Crystal, System, Theory, Remark, Result
near-interface N vacancy in Al2O3/GaN(0001), "1.5 Å into the GaN from interface 1, the Ga face, (0001), of GaN against Al2O3, at a site bonded to 4 Ga", TASK, one site in one model; a metastable level in HSE06; the defect moves or rebonds away from this site; includes a wider rearrangement of the stack; not converged with the cell's size; the same calculation in HSE06 missed its lab check, energy of the +3/+2 transition level relative to the valence-band edge of GaN 1.40 eV
near-interface N vacancy in SiO2/GaN(1-100), "4.4 Å into the GaN from interface 2, at a site bonded to 4 Ga", HISS, one site in one model; the same calculation in HSE06 missed its lab check, energy of the +3/+1 transition level relative to the valence-band edge of GaN 0.71 eV; energy of the +1/0 transition level relative to the valence-band edge of GaN 3.44 eV; energy of the 0/-1 transition level relative to the valence-band edge of GaN 3.62 eV